* CsRbAgSbI6 (P4mm): LAK (remark: doubtful: the cell and its end members may not have kept one structure) energy of mixing ΔE_mix (reference states: Cs2AgSbI6 and Rb2AgSbI6, both in space group P4/mmm) -1.160 meV/atom